Q: What does TASK give for substitutional Zr on the Si site near the interface of orthorhombic Hf0.5Zr0.5O2(100) on amorphous SiO2 (d = 5.9 Å from interface 1 into a-SiO2, local coordination 4 × O) (remark: one site in one model; shallow levels aren't counted)?
A: The stable charge across the gap of orthorhombic Hf0.5Zr0.5O2 is 0.00 e.